| formula | space group | method | result |
|---|---|---|---|
| Cs$_{5}$PaO$_{6}$ | #12 | hybrid DFT (HSE06) | calculated minimum vertical gap between the valence and conduction bands 0.68 eV |
| Y$_{3}$In$_{2}$Al$_{2}$ | #12 | DFT (r2SCAN) | Al quadrupolar coupling constant C$_{Q}$ (absolute value) 5.78 MHz; maximum aluminum nuclear quadrupole resonance (NQR) frequency 1.73 MHz |
| Sr$_{3}$ZnSn$_{3}$ | #12 | DFT (r2SCAN) | ⟨q$_{Bader}$⟩(Sr) 1.34 e; ⟨q$_{Bader}$⟩(Zn) -0.27 e; ⟨q$_{Bader}$⟩(Sn) -1.24 e |
| EuZn$_{2}$Sn$_{2}$ | #11 | DFT (r2SCAN) | density of states at the Fermi level 0.19 per eV per atom |
| C$_{14}$H$_{8}$N$_{2}$O$_{2}$ | #14 | hybrid DFT (HSE06) | calculated E$_{g}$ 3.28 eV |
| HfCrAs | #189 | r²SCAN + spin-orbit coupling | magnetocrystalline anisotropy constant -0.74 MJ/m³; magnetic anisotropy energy (MAE) -0.23 meV per magnetic atom; total spin magnetisation (μ₀M_spin) 0.60 T |
| KBaBP$_{2}$O$_{8}$ | #9 | r²SCAN shifted to the HSE06 gap | direct absorption onset at α = 1 μm⁻¹ 7.99 eV; calculated onset–gap separation (E$_{onset}$ − E$_{gap}$) 0.79 eV; direct absorption onset at α = 10 μm⁻¹ 8.67 eV; coefficient of direct absorption for 589 nm light 0.00 per μm; ideal solar cell efficiency η (thickness L = 0.5 μm, direct absorption) 0.0 % |
| CsTlRuF$_{6}$ | #44 | hybrid DFT (HSE06) | calculated minimum vertical gap between the valence and conduction bands 2.53 eV |
| BaUP$_{2}$S$_{8}$ | #135 | r²SCAN+rVV10 | magnetic moment at the U site 1.92 μB |
| Ca$_{2}$Cu$_{2}$Al | #15 | DFT (r2SCAN) | calcium 3d density of states at the Fermi energy per eV per calcium atom 0.54; copper 3d density of states at the Fermi energy per eV per copper atom 0.13; aluminum 3p density of states at the Fermi energy per eV per aluminum atom 1.13 |
| LaMn3Sc4O12 | Im-3 | r²SCAN+U | splitting between the top valence band and the next same-spin band 0.00 eV |
| TlNO$_{3}$-II | #144 | hybrid DFT (HSE06) | calculated minimum vertical gap between the valence and conduction bands 4.72 eV; calculated E$_{g}$ (with SOC) 4.52 eV; calculated lowest direct bandgap including spin-orbit interaction 4.57 eV |
| Y$_{12}$Fe$_{6}$Ga | #204 | r²SCAN + spin-orbit coupling | total spin magnetisation (μ₀M_spin) 0.22 T |
| Y$_{2}$Pt$_{9}$Sn | #123 | DFT (r2SCAN) | L* 80; color coordinate a* 1; colour coordinate b* -4; C* (CIELAB color) 5 |
| Li$_{3}$BaReN$_{3}$ | #148 | DFT (r2SCAN) | in-plane (ab) electron effective mass 0.70 mₑ; electron effective mass along the c axis 2.3 mₑ |
| Pb$_{2}$Te$_{3}$ | #15 | r²SCAN+rVV10 | DOS effective mass m$_{d}$* of the conduction band 1.3 mₑ; effective DOS N$_{c}$ (T = 300 K) 3.8e+19 per cm³; CB1–CB2 separation 0.29 eV; effective mass of holes 0.30 mₑ; hole DOS effective mass 1.3 mₑ; effective density of states for holes at T = 300 K 3.8e+19 per cm³ |